First-principles data

Calculations on the etch step (*Si)SiCl3 + H2O(g) → *SiH + SiCl3(OH)(g) (H2O breaking the last Si-Si back bond) on H-terminated Si(111) (one H per surface Si atom) (A_cell = 1.15 nm²) with transition-state theory on rev-vdW-DF2//r²SCAN+rVV10 (remark: r2SCAN+rVV10 missed its lab check on barriers) yield a log10 of the rate of passage through the TS in s⁻¹ per free site from the gas-phase reactant at 1 Torr and 25 °C of -23.4, a log10 of the rate of passage through the TS in s⁻¹ per free site from the gas-phase reactant at 1 Torr and 250 °C of -12.3, a log10 of the rate of passage through the TS in s⁻¹ per free site from the gas-phase reactant at 1 Torr and 600 °C of -6.3, a decadic logarithm of the barrier-crossing rate constant in s⁻¹ from the adsorbed state at 25 °C of -17.8 and a decadic logarithm of the barrier-crossing rate constant in s⁻¹ from the adsorbed state at 250 °C of -5.9.
With transition-state theory on ωB97M-V//r²SCAN+rVV10, we obtain for the reaction O-H* + HfCl4 → O-HfCl3* + HCl (first ligand exchange) on dried amorphous SiO2, with strained, exposed Si and 1.4 free OH per nm² (1.45 nm² cell) (remark: r2SCAN+rVV10 missed its lab check on barriers; a higher saddle may lie on the way; a lower path may exist; one patch of a glass that a learned potential made) a log rate (base 10, s⁻¹ per free site) with the gas at 1 Torr as the initial state, at 300 °C of 3.6, a log rate (base 10, s⁻¹ per free site) with the gas at 1 Torr as the initial state, at 400 °C of 3.2, a log k (base 10, s⁻¹) referenced to the adsorbed state, T = 100 °C of 0.5, a log k (base 10, s⁻¹) referenced to the adsorbed state, T = 200 °C of 3.1, a log k (base 10, s⁻¹) referenced to the adsorbed state, T = 300 °C of 4.8 and a log k (base 10, s⁻¹) referenced to the adsorbed state, T = 400 °C of 6.0.